AlGaN (Al content 50%)/In₀.₂₅Al₀.₃₇₅Ga₀.₃₇₅N interface on GaN(0001) by HSE06 with spin–orbit coupling → electron barrier from Al₀.₅Ga₀.₅N into In₀.₂₅Al₀.₃₇₅Ga₀.₃₇₅N -0.843 eV, calculated E_g(Al₀.₅Ga₀.₅N) 4.121 eV, calculated E_g(In₀.₂₅Al₀.₃₇₅Ga₀.₃₇₅N) 2.917 eV
NbGe₂/H-terminated diamond(110) interface by r²SCAN with HSE06 band edges (remark: this method failed its lab check) → n-type barrier height 4.85 eV, p-type barrier height 0.44 eV
MoS₂/WSe₂ vdW heterojunction by r²SCAN+rVV10 with HSE06 band edges (remark: this method failed a lab check: barrier for holes) → hole barrier from WSe₂ into MoS₂ 0.986 eV
tetragonal Hf₅Te₄(110)/cubic SrO(100) stack by r²SCAN+rVV10 (remark: this method failed a lab check: work of separation) → W_sep 0.92 J m-2
Ti₃Ca/amorphous Al₂O₃ interface by r2SCAN (remark: a learned potential made the glass; this method failed a lab check: effective work function on HfO₂) → effective metal work function 3.335 eV
cubic BP(110)/orthorhombic MoO₃(100) stack by r²SCAN+rVV10 → W_sep 1.06 J m-2, shortest interatomic distance across the interface 1.42 angstrom, interface dipole -1.32 eV
Re(0001) on ZnF2(100) (rutile structure) by r²SCAN+rVV10 with HSE06 band edges (remark: the interface didn't stay intact) → n-type barrier height 1.98 eV
Ni substituting for Co at the type-B CoSi₂(111)/Si(111) interface, areal density 1.95 × 10¹⁴ cm⁻² by r2SCAN (remark: an idealized interface; this method failed its lab check) → n-SBH shift relative to the undoped interface -0.10 eV
crystalline AlTc/amorphous Al₂O₃ interface, interfacial oxygen 7 nm⁻² by r2SCAN (remark: a learned potential made the glass) → work function Φ of the detached electrode 4.769 eV, unrelaxed W_ad 2.986 J m-2
amorphous SiO₂/Ge(100) stack, slab 2 of 3 by r²SCAN+rVV10 (remark: not checked against measurements) → out-of-plane high-frequency dielectric constant of the film 2.14
cubic ZrRh₃(111)/hexagonal MoS₂(0001) stack by r²SCAN+rVV10 → shortest interatomic distance across the interface 2.31 angstrom, interface dipole -0.26 eV
Na interstitial at the interface between Ge and the Si(111) substrate, areal density 1.95 × 10¹⁴ cm⁻² by r2SCAN → interstitial site energy in the bulk-like region of Si, referenced to the main interfacial site 0.22 eV, ΔE (interface interstitial minus main interface site) 0.00 eV, interstitial site energy in the bulk-like region of Ge, referenced to the main interfacial site 0.06 eV
monoclinic La₂SiO₅(010)/rhombohedral MoS₂(0001) stack by r²SCAN+rVV10 → W_sep 0.35 J m-2, shortest interatomic distance across the interface 2.60 angstrom, interface dipole -0.21 eV
Cd0.875Mg0.125Se0.25Te0.75/InSb on InSb(110) by HSE06 with spin–orbit coupling → hole barrier from Cd₀.₈₇₅Mg₀.₁₂₅Se₀.₂₅Te₀.₇₅ into InSb -0.857 eV, calculated E_g(Cd₀.₈₇₅Mg₀.₁₂₅Se₀.₂₅Te₀.₇₅) 1.203 eV, calculated E_g(InSb) 0.077 eV
monolayer Sb2Te3 on Rh(111) by r²SCAN+rVV10 with HSE06 band edges (remark: this method failed a lab check: a barrier's change between two contacts, against spectra) → n-type barrier height -0.144 eV, p-type barrier height 0.878 eV
interface between Rh(111) and zircon-type ScPO₄(100) by r²SCAN+rVV10 with HSE06 band edges → n-type barrier height 2.49 eV
MoRh₃/AlN(0001̄) interface by r2SCAN → γ_int 2.38 J m-2
Fm-3m Ag(111) on Cmcm Ta3N5(001) by r²SCAN+rVV10 (remark: this method failed a lab check: work of separation) → W_sep 1.32 J m-2
tetragonal In(101)/cubic AlSb(111)B stack by r²SCAN+rVV10 (remark: this method failed a lab check: work of separation) → W_sep 0.98 J m-2
interface between Pb(001) and orthorhombic perovskite-type LaGaO₃(120) by r²SCAN+rVV10 → interlayer distance at the interface 2.25 angstrom
tetragonal Zr₅Te₄(110)/cubic SrSe(100) stack by r²SCAN+rVV10 (remark: this method failed a lab check: work of separation) → W_sep 0.48 J m-2
crystalline TiC/amorphous ZrO₂ interface, interfacial oxygen 2 nm⁻² by r2SCAN (remark: a learned potential made the glass) → work function Φ of the detached electrode 4.663 eV, unrelaxed W_ad 4.680 J m-2
cubic Cu₃TaSe₄(100)/tetragonal Ba₂OTe(001) by r²SCAN+rVV10 with HSE06 band edges → hole barrier from Cu₃TaSe₄ into Ba₂OTe -0.30 eV, electron barrier from Ba₂OTe into Cu₃TaSe₄ -0.32 eV
Ge0.96875Sn0.03125/Si0.5Ge0.5 on Ge(001) by HSE06 with spin–orbit coupling → electron barrier from Ge₀.₉₆₈₇₅Sn₀.₀₃₁₂₅ into Si₀.₅Ge₀.₅ -0.304 eV, hole barrier from Ge₀.₉₆₈₇₅Sn₀.₀₃₁₂₅ into Si₀.₅Ge₀.₅ 0.358 eV, calculated E_g(Ge₀.₉₆₈₇₅Sn₀.₀₃₁₂₅) 0.614 eV, calculated E_g(Si₀.₅Ge₀.₅) 0.668 eV